Computed values

r2SCAN+rVV10 predicts that monoclinic Bi₂NiS₅ (#4) has a D_calc of 5.78 g/cc, an E_hull (compound itself excluded from the hull) of 90 meV/atom, a cohesive energy (E_coh) of 3.54 eV atom⁻¹ and a DOS(EF) of 0.07 per eV per atom.

DFT-r2SCAN gives AuGaSiF6 (P21/c) a D_calc of 4.68 g/cc, an E_hull (compound itself excluded from the hull) of 87 meV/atom, a cohesive energy (E_coh) of 4.47 eV atom⁻¹ and a DOS(EF) of 0.06 per eV per atom.

DFT-r2SCAN predicts that tetragonal MnO₄Ti (#109) has a D_calc of 4.71 g/cc, an E_hull (compound itself excluded from the hull) of 27 meV/atom and a cohesive energy (E_coh) of 5.85 eV atom⁻¹.

r2SCAN+rVV10 predicts that hexagonal BiMnNi₂ (#194) has a D_calc of 10.43 g/cc, an E_hull (compound itself excluded from the hull) of 189 meV/atom, a cohesive energy (E_coh) of 3.94 eV atom⁻¹ and a DOS(EF) of 0.33 per eV per atom.

DFT-r2SCAN gives monoclinic N₃SiTa (#7) a D_calc of 7.09 g/cc, an E_hull (compound itself excluded from the hull) of 53 meV/atom and a cohesive energy (E_coh) of 6.62 eV atom⁻¹.

DFT-r2SCAN predicts that tetragonal Co₃SiY (#129) has a D_calc of 6.47 g/cc, an E_hull (compound itself excluded from the hull) of 46 meV/atom, a cohesive energy (E_coh) of 4.98 eV atom⁻¹ and a DOS(EF) of 0.59 per eV per atom.

DFT-r2SCAN predicts that orthorhombic Ca₂RhSi (#38) has a D_calc of 3.63 g/cc, an E_hull (compound itself excluded from the hull) of 78 meV/atom, a cohesive energy (E_coh) of 4.20 eV atom⁻¹ and a DOS(EF) of 0.47 per eV per atom.

Experimentally, F2Mg (P42/mnm) has a density of 3.127 g/cm³ (298 K) and a cohesive energy of 4.91 eV per atom (heats of formation). r2SCAN+rVV10 gives sellaite (F₂Mg) a D_calc of 3.21 g/cc, an E_hull (compound itself excluded from the hull) of -3810 meV/atom and a cohesive energy (E_coh) of 5.07 eV atom⁻¹.

DFT-r2SCAN predicts that rhombohedral CuFe₂Zr (#160) has a D_calc of 7.83 g/cc, an E_hull (compound itself excluded from the hull) of 126 meV/atom, a cohesive energy (E_coh) of 4.77 eV atom⁻¹ and a DOS(EF) of 0.39 per eV per atom.

r2SCAN+rVV10 predicts that monoclinic CuPd₂Rb₂S₄ (#6) has a D_calc of 4.47 g/cc and a cohesive energy (E_coh) of 3.78 eV atom⁻¹.

r2SCAN+D4 predicts that TeSe2 (P31) has a D_calc of 5.26 g/cc and an E_hull (compound itself excluded from the hull) of 12 meV/atom.

DFT-r2SCAN gives orthorhombic Ga₂Sn₃Sr (#62) a D_calc of 5.81 g/cc, an E_hull (compound itself excluded from the hull) of -11 meV/atom and a cohesive energy (E_coh) of 3.24 eV atom⁻¹.

r2SCAN+rVV10 gives monoclinic Cu₂Fe₂S₅W (#14) a D_calc of 5.74 g/cc, an E_hull (compound itself excluded from the hull) of 87 meV/atom, a cohesive energy (E_coh) of 4.70 eV atom⁻¹ and a DOS(EF) of 0.06 per eV per atom.

DFT-r2SCAN gives Ti4Ge2N7 (R-3m) a D_calc of 5.26 g/cc, a cohesive energy (E_coh) of 5.85 eV atom⁻¹ and a DOS(EF) of 0.249 per eV per atom.

DFT-r2SCAN predicts that CaCuP4O12 (C2/c) has a D_calc of 3.06 g/cc, an E_hull (compound itself excluded from the hull) of 12 meV/atom and a cohesive energy (E_coh) of 5.31 eV atom⁻¹.

DFT-r2SCAN gives monoclinic Ba₂NiRuTe₆ (#14) a D_calc of 6.31 g/cc, an E_hull (compound itself excluded from the hull) of 83 meV/atom and a cohesive energy (E_coh) of 3.82 eV atom⁻¹.

In experiments on BeTe (F-43m), the density is 5.09 g/cm³ and the cohesive energy is 661 kJ/mol, or 3.43 eV per atom (heats of formation). r2SCAN+rVV10 predicts that wurtzite BeTe (#186) (without spin polarization) has a D_calc of 5.06 g/cc and a cohesive energy (E_coh) of 3.65 eV atom⁻¹.

r2SCAN+rVV10 predicts that AcBN2 (P-1) has a D_calc of 8.00 g/cc, an E_hull (compound itself excluded from the hull) of -18 meV/atom and a cohesive energy (E_coh) of 6.49 eV atom⁻¹.

DFT-r2SCAN predicts that KBC2O6 (C2) has a D_calc of 2.34 g/cc, an E_hull (compound itself excluded from the hull) of 17 meV/atom and a cohesive energy (E_coh) of 5.77 eV atom⁻¹.

r2SCAN+rVV10 gives monoclinic NbO₃Sn (#14) a D_calc of 5.74 g/cc, an E_hull (compound itself excluded from the hull) of 41 meV/atom, a cohesive energy (E_coh) of 6.09 eV atom⁻¹ and a DOS(EF) of 0.05 per eV per atom.

DFT-r2SCAN predicts that LaGaAl (I41md) has a D_calc of 5.32 g/cc, an E_hull (compound itself excluded from the hull) of 17 meV/atom, a cohesive energy (E_coh) of 4.13 eV atom⁻¹ and a DOS(EF) of 0.61 per eV per atom.

In the lab, OsSbTe (arsenopyrite type, P21/c) shows a density of 10.96 g/cm³ (298 K, X-ray density). r2SCAN+rVV10 predicts that monoclinic OsSbTe (#4) has a D_calc of 10.91 g/cc, an E_hull (compound itself excluded from the hull) of -14 meV/atom and a cohesive energy (E_coh) of 4.77 eV atom⁻¹.

DFT-r2SCAN gives monoclinic Ga₂Ge₃RuTi₃ (#14) a D_calc of 6.91 g/cc, an E_hull (compound itself excluded from the hull) of 66 meV/atom, a cohesive energy (E_coh) of 4.71 eV atom⁻¹ and a DOS(EF) of 0.58 per eV per atom.

r2SCAN+U gives CrVO3 (R-3) a D_calc of 5.05 g/cc and an E_hull (compound itself excluded from the hull) of 1 meV/atom.